Computed values

With PBE0-D3(BJ)//ωB97X-D3(BJ), we obtain for O⁻ production by DEA to gas-phase IrO2Cl with IrOCl as the neutral fragment (remark: not checked against measurements) an Eth (thermochemical, 0 K) of 3.40 eV.
With HSE06 on r2SCAN geometries, we obtain for an O atom (bonded to 3 Ga; 1.99 Å from the defect) at interstitial H (charge +1; as a hydroxyl; nearest metals Ga at 2.5 Å, Ga at 2.7 Å, Ga at 2.8 Å, Ga at 2.8 Å and Ga at 2.8 Å) in amorphous Ga2O3 (remark: such values missed their lab check; a learned potential made the glass) a ¹⁷O C_Q of 4.49 MHz.